{"formula": "amorphous Ga-Zn oxide (Ga:Zn = 1:2)", "case": "Zn atom (bonded to 4 O; 3.51 Å from the defect) at an O vacancy holding one H (charge +1; as H on metal; the missing O was bonded to 1 Ga and 3 Zn; nearest metals Ga at 1.8 Å, Zn at 2.0 Å, Zn at 2.3 Å, Zn at 3.1 Å and Ga at 3.4 Å)", "xc": "DFT (r2SCAN)", "remark": "not checked against measurements; a learned potential made the glass; includes a lasting rearrangement of the glass; without the cell's charged background, about 0.2 eV higher per unit of positive charge; with the core hole its sign may differ", "ΔE_B(Zn 1s, initial state) with respect to the pristine-film Zn average [eV]": 0.41, "defect-induced initial-state shift in the Zn 1s binding energy of the same atom [eV]": 0.50}
{"formula": "amorphous Ga-Zn oxide (Ga:Zn = 1:1)", "case": "Zn atom (bonded to 3 O; to 4 O without the defect; 1.61 Å from the defect) at an O vacancy (charge 0; the missing O was bonded to 1 Ga and 3 Zn; nearest metals Zn at 1.6 Å, Ga at 1.6 Å, Zn at 1.8 Å, Ga at 3.0 Å and Zn at 3.0 Å)", "xc": "DFT (r2SCAN)", "remark": "not checked against measurements; a learned potential made the glass; with the core hole its sign may differ", "ΔE_B(Zn 1s, initial state) with respect to the pristine-film Zn average [eV]": 0.83, "defect-induced initial-state shift in the Zn 1s binding energy of the same atom [eV]": 0.72}